| Formula | Space group | Theory | Remark | Mean separation ⟨d⟩ between sulfur and its 2 closest neighbors [Å] |
|---|---|---|---|---|
| GaSSeTl | Fmmm, orthorhombic | PBEsol | doubtful | 2.307 |